{"compound": "alpha-quartz SiO2", "system": "substitutional nitrogen impurity at the oxygen site complexed with a substitutional hafnium impurity at the silicon site, lowest-energy structure taken separately for each charge", "method": "DD-r2SCAN", "remark": "the pair may not be bound; not checked against measurements", "charge-state transition level (0/+1) referenced to the VBM [eV]": 3.61, "∂(ε(+1/0) − E_VBM)/∂P [meV/GPa]": 71, "d[EC − ε(+1/0)]/dP [meV/GPa]": 58}
{"compound": "the gas-phase protolysis Ta(CH3)3Cl2 + CH3SH → Ta(CH3S)(CH3)3Cl + HCl", "method": "ωB97M-V//ωB97X-D3(BJ)", "remark": "this method missed its lab check on transition metals' reaction enthalpies", "reaction enthalpy ΔHr (298 K) [kJ/mol]": 63.9, "ΔG_rxn (100 °C, 1 bar) [kJ/mol]": 69.5, "ΔG_rxn (200 °C, 1 bar) [kJ/mol]": 70.8, "ΔG_rxn (300 °C, 1 bar) [kJ/mol]": 72.0, "ΔG_rxn (400 °C, 1 bar) [kJ/mol]": 73.2}